Simulation summary

AK13 run on Al₂AgKS₄ (#121) (remark: doubtful) finished: hole eff. mass (directional harmonic avg.) = 3.636 m₀
r2SCAN+D3(BJ) run on SbBiTeSe₂ (#8) finished: hole eff. mass (directional harmonic avg.) = 0.191 m₀